{"formula": "titanium (Ti)", "sg": "#191", "case": "-1.6% (11-20) biaxial strain", "xc": "GFN1-xTB (tight binding)", "min. optical phonon freq. at Γ (imag. as negative) [1/cm]": -48.52}
{"formula": "WMoS2Se2", "sg": "Pm", "case": "+3% uniaxial strain along [100]", "xc": "PBE+D3(BJ)", "min. optical phonon freq. at Γ (imag. as negative) [1/cm]": 117.2, "orientationally averaged electronic relative permittivity ε_r,∞": 13.56, "directionally averaged long-wavelength refractive index": 3.682}
{"formula": "Fe3CoB4", "sg": "Imm2", "xc": "MACE-MPA-0 (machine-learned potential)", "min. optical phonon freq. at Γ (imag. as negative) [1/cm]": 183.7}
{"formula": "TaMnMoP3", "sg": "#146", "xc": "SevenNet-0 (machine-learned potential)", "min. optical phonon freq. at Γ (imag. as negative) [1/cm]": 97.48}
{"formula": "ScAl2N3", "sg": "#186", "case": "+1.12% [1-100]/[11-20] shear strain", "xc": "r2SCAN", "min. optical phonon freq. at Γ (imag. as negative) [1/cm]": 73.95, "orientationally averaged electronic relative permittivity ε_r,∞": 5.061, "directionally averaged long-wavelength refractive index": 2.250}
{"formula": "In3P2As", "sg": "#156", "xc": "PBE", "min. optical phonon freq. at Γ (imag. as negative) [1/cm]": 41.82}
{"formula": "cubic gallium arsenide", "case": "uniaxial [110] strain of +1.6%, laterally clamped", "xc": "LDA", "min. optical phonon freq. at Γ (imag. as negative) [1/cm]": 264.4}
{"formula": "Al2PSb", "sg": "#156", "case": "under uniaxial strain of -1% in the [11-20] direction", "xc": "PBEsol", "min. optical phonon freq. at Γ (imag. as negative) [1/cm]": 61.04}
{"formula": "GaAlAsSb", "sg": "Pmm2", "xc": "PET-OMat-S (machine-learned potential)", "min. optical phonon freq. at Γ (imag. as negative) [1/cm]": 68.46}
{"formula": "aluminum nitride (AlN)", "sg": "#194", "case": "under uniaxial strain of -0.75% in the [11-20] direction", "xc": "PBE", "min. optical phonon freq. at Γ (imag. as negative) [1/cm]": 180.3}
{"formula": "Li2AgAl", "sg": "#225", "xc": "PET-OMat-S (machine-learned potential)", "min. optical phonon freq. at Γ (imag. as negative) [1/cm]": 123.5}
{"formula": "Ta2CSi", "sg": "#166", "xc": "PBE", "min. optical phonon freq. at Γ (imag. as negative) [1/cm]": 116.2}
{"formula": "Mn2FeCo", "sg": "#123", "xc": "SevenNet-l3i5 (machine-learned potential)", "remark": "doubtful: it relaxed to a cell whose proportions differ from the given one's by over 8%", "min. optical phonon freq. at Γ (imag. as negative) [1/cm]": 173.9}
{"formula": "molybdenum disulfide (MoS2)", "case": "sheet, ε_xx = +3%, other strain components zero, x ∥ shortest lattice vector", "xc": "PBE", "min. optical phonon freq. at Γ (imag. as negative) [1/cm]": 269.4}
{"formula": "YTaO4", "sg": "P-4m2", "xc": "SevenNet-l3i5 (machine-learned potential)", "min. optical phonon freq. at Γ (imag. as negative) [1/cm]": -172.1}
{"formula": "wurtzite zinc telluride", "xc": "PBE", "min. optical phonon freq. at Γ (imag. as negative) [1/cm]": 43.06}
{"formula": "α-scandium", "case": "at 1.5 GPa", "xc": "PBE", "min. optical phonon freq. at Γ (imag. as negative) [1/cm]": 131.8}
{"formula": "Al4TeSe2S", "case": "sheet, under an in-plane biaxial strain of +1.5%", "xc": "LDA", "min. optical phonon freq. at Γ (imag. as negative) [1/cm]": 54.48}
{"formula": "Pb2ZrSnO6", "sg": "#123", "xc": "PBE", "min. optical phonon freq. at Γ (imag. as negative) [1/cm]": -126.0}
{"formula": "HfNbO4", "sg": "P-4m2", "xc": "MACE-MPA-0 (machine-learned potential)", "min. optical phonon freq. at Γ (imag. as negative) [1/cm]": 60.42}
{"formula": "cubic spinel zinc indate", "xc": "LDA", "min. optical phonon freq. at Γ (imag. as negative) [1/cm]": 69.86}
{"formula": "In3BAs4", "sg": "#6", "xc": "PET-OMat-S (machine-learned potential)", "min. optical phonon freq. at Γ (imag. as negative) [1/cm]": 29.88}
{"formula": "4H-zinc sulfide", "case": "+4.5% [11-20]/[1-100] shear strain", "xc": "PBEsol", "min. optical phonon freq. at Γ (imag. as negative) [1/cm]": 53.99, "orientationally averaged electronic relative permittivity ε_r,∞": 6.077, "experiment": "unstrained ZnS (phase not stated): electronic permittivity 5"}
{"formula": "gallium(III) sulfide (Ga2S3)", "sg": "#167", "case": "lattice parameters set to In2S3 values", "xc": "PBEsol", "min. optical phonon freq. at Γ (imag. as negative) [1/cm]": -51.18}